DFT results

Crystal & Case & Functional & Remark & Binding energy relative to separate adsorbed clusters of 3 and 3 atoms (positive if bound) [eV] \\
\hline
6-atom Pt nanocluster on the CH₃-capped Si(111) surface, one CH₃ per top Si atom & lowest-energy isomer identified, without surface reaction & r2SCAN+rVV10 & this method missed its lab check; includes a change of depth between the clusters; a larger cell may hold a lower, longer shape; rests on an intact structure that is metastable against reacting with the surface & 1.50 \\